First-principles data

gas-phase reaction SiMe3(OEt) + HF → SiMe2F(OEt) + CH4 / transition-state theory on r2SCAN-D4//PBE0-D3(BJ) (remark: not checked against measurements; the barrier from the reactants' complex may be much higher) / lg(k′/s⁻¹) at 200 °C and 100 Pa coreactant partial pressure, pseudo-first-order -10.0 / lg(k′/s⁻¹) at 300 °C and 100 Pa coreactant partial pressure, pseudo-first-order -7.8 / lg(k′/s⁻¹) at 400 °C and 100 Pa coreactant partial pressure, pseudo-first-order -6.3
gas-phase reaction MoCp2H2 + H2 → MoCpH3 + CpH / transition-state theory on CCSD(T)//PBE0-D3(BJ) (remark: not checked against measurements; the saddle lies below the separated products; a ground state's spin is unsure; the products need a change of spin; oxidative addition wasn't searched) / lg(k′/s⁻¹) at 200 °C and 100 Pa coreactant partial pressure, pseudo-first-order -26.2 / lg(k′/s⁻¹) at 300 °C and 100 Pa coreactant partial pressure, pseudo-first-order -19.6 / lg(k′/s⁻¹) at 400 °C and 100 Pa coreactant partial pressure, pseudo-first-order -14.9
gas-phase reaction ZrCp2Me2 + NH3 → ZrCp2Me(NH2) + CH4 / transition-state theory on CCSD(T)//PBE0-D3(BJ) (remark: not checked against measurements; the barrier from the reactants' complex may be much higher) / lg(k′/s⁻¹) at 200 °C and 100 Pa coreactant partial pressure, pseudo-first-order -6.1 / lg(k′/s⁻¹) at 300 °C and 100 Pa coreactant partial pressure, pseudo-first-order -4.8 / lg(k′/s⁻¹) at 400 °C and 100 Pa coreactant partial pressure, pseudo-first-order -3.7
gas-phase reaction SiMe3(NMe2) + HF → SiMe3F + HNMe2 / transition-state theory on ωB97M-V//PBE0-D3(BJ) (remark: not checked against measurements; the barrier from the reactants' complex may be much higher) / lg(k′/s⁻¹) at 200 °C and 100 Pa coreactant partial pressure, pseudo-first-order 1.0 / lg(k′/s⁻¹) at 300 °C and 100 Pa coreactant partial pressure, pseudo-first-order 1.2 / lg(k′/s⁻¹) at 400 °C and 100 Pa coreactant partial pressure, pseudo-first-order 1.3
gas-phase reaction SiH3(NsBu2) + NH3 → SiH3(NH2) + HNsBu2 / transition-state theory on PBE0-D3(BJ) (remark: not checked against measurements; the barrier from the reactants' complex may be much higher) / lg(k′/s⁻¹) at 200 °C and 100 Pa coreactant partial pressure, pseudo-first-order -10.6 / lg(k′/s⁻¹) at 300 °C and 100 Pa coreactant partial pressure, pseudo-first-order -8.5 / lg(k′/s⁻¹) at 400 °C and 100 Pa coreactant partial pressure, pseudo-first-order -7.0
the gas-phase reaction Ge(dmamp)2 + NH3 → Ge(NH2)(dmamp) + Hdmamp, dmamp: 1-dimethylamino-2-methyl-2-propoxo / transition-state theory on r2SCAN-D4//PBE0-D3(BJ) (remark: not checked against measurements; the barrier from the reactants' complex may be much higher) / lg(k′/s⁻¹) at 200 °C and 100 Pa coreactant partial pressure, pseudo-first-order -6.2 / lg(k′/s⁻¹) at 300 °C and 100 Pa coreactant partial pressure, pseudo-first-order -4.7 / lg(k′/s⁻¹) at 400 °C and 100 Pa coreactant partial pressure, pseudo-first-order -3.7
gas-phase reaction ZrCp2Me2 + H2O → ZrCpMe2(OH) + CpH / transition-state theory on ωB97M(2)//PBE0-D3(BJ) (remark: not checked against measurements; the barrier from the reactants' complex may be much higher) / lg(k′/s⁻¹) at 200 °C and 100 Pa coreactant partial pressure, pseudo-first-order -9.4 / lg(k′/s⁻¹) at 300 °C and 100 Pa coreactant partial pressure, pseudo-first-order -7.2 / lg(k′/s⁻¹) at 400 °C and 100 Pa coreactant partial pressure, pseudo-first-order -5.7
gas-phase reaction TaEt5 + H2O → TaEt4(OH) + C2H6 / transition-state theory on ωB97M-V//PBE0-D3(BJ) (remark: not checked against measurements; the barrier from the reactants' complex may be much higher) / lg(k′/s⁻¹) at 200 °C and 100 Pa coreactant partial pressure, pseudo-first-order 0.3 / lg(k′/s⁻¹) at 300 °C and 100 Pa coreactant partial pressure, pseudo-first-order 0.6 / lg(k′/s⁻¹) at 400 °C and 100 Pa coreactant partial pressure, pseudo-first-order 0.9
the gas-phase reaction Bi(OMe)3 + H2O → Bi(OH)(OMe)2 + MeOH / transition-state theory on CCSD(T)//PBE0-D3(BJ) (remark: not checked against measurements; the barrier from the reactants' complex may be much higher) / lg(k′/s⁻¹) at 200 °C and 100 Pa coreactant partial pressure, pseudo-first-order -0.1 / lg(k′/s⁻¹) at 300 °C and 100 Pa coreactant partial pressure, pseudo-first-order 0.3 / lg(k′/s⁻¹) at 400 °C and 100 Pa coreactant partial pressure, pseudo-first-order 0.6
gas-phase reaction Se(OMe)2 + NH3 → Se(NH2)(OMe) + MeOH / transition-state theory on ωB97M-V//PBE0-D3(BJ) (remark: not checked against measurements; the barrier from the reactants' complex may be much higher) / lg(k′/s⁻¹) at 200 °C and 100 Pa coreactant partial pressure, pseudo-first-order -13.0 / lg(k′/s⁻¹) at 300 °C and 100 Pa coreactant partial pressure, pseudo-first-order -10.3 / lg(k′/s⁻¹) at 400 °C and 100 Pa coreactant partial pressure, pseudo-first-order -8.4
gas-phase reaction Ir(thd)(chd) + H2 → IrH(chd) + Hthd, chd: 1,3-cyclohexadiene, thd: 2,2,6,6-tetramethyl-3,5-heptanedionato / transition-state theory on ωB97M-V//PBE0-D3(BJ) (remark: not checked against measurements; the saddle lies below the separated products; oxidative addition wasn't searched) / lg(k′/s⁻¹) at 200 °C and 100 Pa coreactant partial pressure, pseudo-first-order -7.3 / lg(k′/s⁻¹) at 300 °C and 100 Pa coreactant partial pressure, pseudo-first-order -5.3 / lg(k′/s⁻¹) at 400 °C and 100 Pa coreactant partial pressure, pseudo-first-order -3.9
gas-phase reaction Al(OMe)3 + NH3 → Al(NH2)(OMe)2 + MeOH / transition-state theory on r2SCAN-D4//PBE0-D3(BJ) (remark: not checked against measurements; the saddle lies below the separated products; the reactants first form a complex; the barrier from the reactants' complex may be much higher) / lg(k′/s⁻¹) at 200 °C and 100 Pa coreactant partial pressure, pseudo-first-order 3.6 / lg(k′/s⁻¹) at 300 °C and 100 Pa coreactant partial pressure, pseudo-first-order 4.5 / lg(k′/s⁻¹) at 400 °C and 100 Pa coreactant partial pressure, pseudo-first-order 5.1
the gas-phase reaction VI4 + H2O → VI3(OH) + HI / transition-state theory on PBE0-D3(BJ) (remark: not checked against measurements; the barrier from the reactants' complex may be much higher) / lg(k′/s⁻¹) at 200 °C and 100 Pa coreactant partial pressure, pseudo-first-order -1.2 / lg(k′/s⁻¹) at 300 °C and 100 Pa coreactant partial pressure, pseudo-first-order -0.4 / lg(k′/s⁻¹) at 400 °C and 100 Pa coreactant partial pressure, pseudo-first-order 0.2
gas-phase reaction Ge(OEt)4 + NH3 → Ge(NH2)(OEt)3 + EtOH / transition-state theory on ωB97M-V//PBE0-D3(BJ) (remark: not checked against measurements; the barrier from the reactants' complex may be much higher) / lg(k′/s⁻¹) at 200 °C and 100 Pa coreactant partial pressure, pseudo-first-order -6.4 / lg(k′/s⁻¹) at 300 °C and 100 Pa coreactant partial pressure, pseudo-first-order -4.9 / lg(k′/s⁻¹) at 400 °C and 100 Pa coreactant partial pressure, pseudo-first-order -3.8
gas-phase reaction Ga(OMe)3 + NH3 → Ga(NH2)(OMe)2 + MeOH / transition-state theory on ωB97M(2)//PBE0-D3(BJ) (remark: not checked against measurements; the saddle lies below the separated products; the reactants first form a complex; the barrier from the reactants' complex may be much higher) / lg(k′/s⁻¹) at 200 °C and 100 Pa coreactant partial pressure, pseudo-first-order 4.4 / lg(k′/s⁻¹) at 300 °C and 100 Pa coreactant partial pressure, pseudo-first-order 4.0 / lg(k′/s⁻¹) at 400 °C and 100 Pa coreactant partial pressure, pseudo-first-order 3.8
gas-phase reaction PMe3 + HF → PMe2F + CH4 / transition-state theory on r2SCAN-D4//PBE0-D3(BJ) (remark: not checked against measurements; the barrier from the reactants' complex may be much higher) / lg(k′/s⁻¹) at 200 °C and 100 Pa coreactant partial pressure, pseudo-first-order -21.4 / lg(k′/s⁻¹) at 300 °C and 100 Pa coreactant partial pressure, pseudo-first-order -17.0 / lg(k′/s⁻¹) at 400 °C and 100 Pa coreactant partial pressure, pseudo-first-order -14.0